DFT results

crystal	symmetry	functional	result	observed
orthorhombic hafnium tin oxide (Hf$_{2}$SnO$_{5}$)	Amm2, No. 38	HSE	calculated energy band gap 3.05 eV	-
rhombohedral arsenous acid	R3, No. 146	HSE	calculated energy band gap 5.90 eV	-
rhombohedral ordered Ga$_{0.5}$Al$_{0.5}$F$_{3}$	R$\bar{3}$, No. 148	r2SCAN+rVV10	calculated density 4.07 g cm⁻³; cohesive energy 4.93 eV/atom	-
hexagonal chromium niobium nitride (Cr$_{4}$NbN$_{5}$)	P$\bar{6}$m2, No. 187	HSE	calculated energy band gap 0.69 eV	-
orthorhombic rubidium tin oxide (Rb$_{2}$Sn$_{2}$O$_{3}$)	Pmmn, No. 59	r2SCAN+rVV10, averaged at 300 K	avg. m$_{h}$* 0.29 m₀	-
hexagonal Zr$_{3}$V$_{2}$Ge$_{3}$B	P6$_{3}$/mcm, No. 193	a learned potential, at 300 K with vibrations, on a structure that the potential relaxed and DFT didn't	volume at 300 K from a machine-learned potential including vibrational effects 15.75 Å³/atom	-
cubic intermetallic PdPb$_{2}$	Fm$\bar{3}$m, No. 225	GGA-PBE	calculated energy band gap 0.00 eV	PdPb2 (C16, I4/mcm): band gap = 0 eV (a metal, no gap)
orthorhombic AgCrGeS$_{4}$	Imma, No. 74	r²SCAN	volume 19.1 Å³/atom	-